1. Rb2CrTiCl6 in C2/m: r²SCAN+U+rVV10 (remark: the magnetic order is undecided) magnetic moment per atom 0.00 μB/atom
2. CsMn4Sb3 in #123: r²SCAN+rVV10 magnetic moment per atom 0.00 μB/atom
3. rhombohedral cobalt zirconium hexafluoride: r²SCAN+U ρ_calc 3.64 g/cm^3, formation energy with respect to competing phases 21 meV/atom
4. La3AgSnS7 in #173: HSE06 magnetic moment per atom 0.00 μB/atom
5. Cs3Rb2CuSb2 in #166: r²SCAN+rVV10 theoretical band gap Eg 1.53 eV
6. vacancy-ordered double perovskite rubidium hexachlorotellurate(IV): PBE ρ_calc 2.88 g/cm^3, formation energy with respect to competing phases -72 meV/atom, E_coh 2.72 eV/atom; vs expt.: density = 3.146 g/cm³
7. RbAg2PS4 in #121: HSEsol theoretical band gap Eg 2.29 eV
8. MgCrNb2O6 in #146: r2SCAN average volume per atom 10.9 A^3/atom